Calculated properties

Co₃Ga₂Al₂ in R3̄m / r²SCAN / site magnetic moment (max.) 0.93 μ_B / magnetization 0.00 T / absolute spin polarisation at the Fermi level 0.00 % / energy gain of the FM state over the most stable alternative spin configuration -8 meV per magnetic atom
Y₂RuO₄F in I4/m / r²SCAN (remark: the magnetic order is undecided) / site magnetic moment (max.) 0.13 μ_B / magnetization 0.03 T / absolute spin polarisation at the Fermi level 73 % / energy gain of the FM state over the most stable alternative spin configuration 1.4 meV per magnetic atom
chromium(III) fluoride in Imma / r2SCAN+U / site magnetic moment (max.) 2.39 μ_B / magnetization 0.00 T / energy gain of the FM state over the most stable alternative spin configuration -22 meV per magnetic atom [observed: CrF3 (rhombohedral VF3 type, R-3c): ordered moment = 3 μB (for Cr, neutron diffraction)]
Co₂GaB in Pmm2 / r²SCAN / site magnetic moment (max.) 1.29 μ_B / magnetization 0.03 T / absolute spin polarisation at the Fermi level 2 %
CuCo3O4 in P-4m2 / r2SCAN+U / site magnetic moment (max.) 2.43 μ_B / magnetization 0.00 T / energy gain of the FM state over the most stable alternative spin configuration -73 meV per magnetic atom
CaFe(CO3)2 in P-1 / r2SCAN+U / site magnetic moment (max.) 3.49 μ_B / magnetization 0.00 T / energy gain of the FM state over the most stable alternative spin configuration -2 meV per magnetic atom
Mn₅Al₂Si₃ in P4/nmm / r²SCAN / site magnetic moment (max.) 3.81 μ_B / magnetization 0.00 T / absolute spin polarisation at the Fermi level 2 % / energy gain of the FM state over the most stable alternative spin configuration -30 meV per magnetic atom
Fe2IrBe in P42/mmc / r²SCAN / site magnetic moment (max.) 2.92 μ_B / magnetization 1.49 T / absolute spin polarisation at the Fermi level 38 % / energy gain of the FM state over the most stable alternative spin configuration 88 meV per magnetic atom
CoCu₂GeAs₃ in Imm2 / r2SCAN+rVV10 / site magnetic moment (max.) 1.45 μ_B / magnetization 0.00 T / absolute spin polarisation at the Fermi level 0.00 % / energy gain of the FM state over the most stable alternative spin configuration -7 meV per magnetic atom
ZrNb₃Fe₈ in P4̄m2 / r²SCAN / site magnetic moment (max.) 2.52 μ_B / magnetization 1.17 T / absolute spin polarisation at the Fermi level 26 % / energy gain of the FM state over the most stable alternative spin configuration 47.6 meV per magnetic atom
LaMnSnO₅ in Pc / r2SCAN+U / site magnetic moment (max.) 3.35 μ_B / magnetization 0.44 T / energy gain of the FM state over the most stable alternative spin configuration 0.8 meV per magnetic atom
Fe₃Al₂B₂ in Cmmm / r²SCAN (remark: the magnetic order is undecided) / site magnetic moment (max.) 1.78 μ_B / magnetization 0.00 T / absolute spin polarisation at the Fermi level 0.00 % / energy gain of the FM state over the most stable alternative spin configuration -1 meV per magnetic atom
Ca3Fe4Sn12Sb in Ama2 / r²SCAN (remark: the magnetic order is undecided) / site magnetic moment (max.) 2.55 μ_B / magnetization 0.05 T / absolute spin polarisation at the Fermi level 9 % / energy gain of the FM state over the most stable alternative spin configuration -22.8 meV per magnetic atom
SrMo₂O₄ in P4/mmm / r²SCAN / site magnetic moment (max.) 0.80 μ_B / magnetization 0.00 T / absolute spin polarisation at the Fermi level 0.00 %
MoMn5C3 in Cm / r²SCAN (remark: the magnetic order is undecided) / site magnetic moment (max.) 2.55 μ_B / magnetization 1.50 T / absolute spin polarisation at the Fermi level 29 % / energy gain of the FM state over the most stable alternative spin configuration 4 meV per magnetic atom
Sc₃N in P3̄m1 / r²SCAN / site magnetic moment (max.) 0.53 μ_B / magnetization 0.00 T / absolute spin polarisation at the Fermi level 0.00 % / energy gain of the FM state over the most stable alternative spin configuration -32.5 meV per magnetic atom
AcFeSiH in P4/nmm / r²SCAN / site magnetic moment (max.) 2.51 μ_B / magnetization 0.00 T / absolute spin polarisation at the Fermi level 0.00 % / energy gain of the FM state over the most stable alternative spin configuration -119 meV per magnetic atom
LuVBi₂ in I4mm / r2SCAN+rVV10 / site magnetic moment (max.) 2.08 μ_B / magnetization 0.00 T / absolute spin polarisation at the Fermi level 6 %
Ni3VO5 in Pca21 / r2SCAN+U / site magnetic moment (max.) 1.69 μ_B / magnetization 0.00 T / energy gain of the FM state over the most stable alternative spin configuration -51 meV per magnetic atom
copper iron selenide in P4̄2m / r²SCAN / site magnetic moment (max.) 3.32 μ_B / magnetization 0.00 T / energy gain of the FM state over the most stable alternative spin configuration -396.5 meV per magnetic atom
TmCrGe in P4/nmm / r²SCAN (remark: 4f moments left out) / site magnetic moment (max.) 3.37 μ_B / magnetization 0.00 T / absolute spin polarisation at the Fermi level 0.00 % / energy gain of the FM state over the most stable alternative spin configuration -469 meV per magnetic atom
SrCrCoPdP₃ in Cmcm / r²SCAN / site magnetic moment (max.) 1.74 μ_B / magnetization 0.00 T / absolute spin polarisation at the Fermi level 0.00 %
MnWO₄(SeO₃) in P1̄ / r2SCAN+U+rVV10 / site magnetic moment (max.) 2.61 μ_B / magnetization 0.00 T / energy gain of the FM state over the most stable alternative spin configuration -7 meV per magnetic atom
LaYb₂N₃ in P4mm / r²SCAN (remark: the magnetic order is undecided) / site magnetic moment (max.) 0.83 μ_B / magnetization 0.00 T / absolute spin polarisation at the Fermi level 0.00 %
Ge₂IrO₆ in P4̄2₁m / r²SCAN / site magnetic moment (max.) 0.30 μ_B / magnetization 0.00 T / absolute spin polarisation at the Fermi level 0.00 % / energy gain of the FM state over the most stable alternative spin configuration -13 meV per magnetic atom
FeRhO2(SO4) in Fddd / r2SCAN+U+rVV10 / site magnetic moment (max.) 3.67 μ_B / magnetization 0.00 T / energy gain of the FM state over the most stable alternative spin configuration -33 meV per magnetic atom
V₃CS₂ in R3̄m / r²SCAN / site magnetic moment (max.) 1.93 μ_B / magnetization 0.00 T / absolute spin polarisation at the Fermi level 0.00 % / energy gain of the FM state over the most stable alternative spin configuration -301 meV per magnetic atom
Cu₂RuO₅ in Immm / r²SCAN / site magnetic moment (max.) 0.55 μ_B / magnetization 0.00 T / absolute spin polarisation at the Fermi level 0.00 % / energy gain of the FM state over the most stable alternative spin configuration -12 meV per magnetic atom
Sc₃CoPd₄SbTe₃ in R3m / r²SCAN (remark: the magnetic order is undecided) / site magnetic moment (max.) 1.86 μ_B / magnetization 0.09 T / absolute spin polarisation at the Fermi level 20 % / energy gain of the FM state over the most stable alternative spin configuration 0.0 meV per magnetic atom
Ag2Fe2ZrO5 in P1 / r2SCAN+U / site magnetic moment (max.) 3.95 μ_B / magnetization 0.03 T / absolute spin polarisation at the Fermi level 56 % / energy gain of the FM state over the most stable alternative spin configuration -61 meV per magnetic atom
ZnFe₂S₄ in Pmn2₁ / r²SCAN / site magnetic moment (max.) 3.42 μ_B / magnetization 0.00 T / energy gain of the FM state over the most stable alternative spin configuration -495 meV per magnetic atom
Sc₃B in P6₃/mmc / r²SCAN (remark: the magnetic order is undecided) / site magnetic moment (max.) 0.39 μ_B / magnetization 0.17 T / absolute spin polarisation at the Fermi level 6 % / energy gain of the FM state over the most stable alternative spin configuration 5 meV per magnetic atom